Calculations on an N vacancy near the interface of Si3N4 on GaN(1-100) (3.5 Å into the amorphous Si3N4 from interface 2, at a site bonded to 3 Si) with r2SCAN (remark: one site in one model; a metastable level in HSE06; the defect moves or rebonds away from this site; the same calculation in HSE06 missed its lab check) yield a 0/-1 trap level above the GaN valence band edge of 2.31 eV.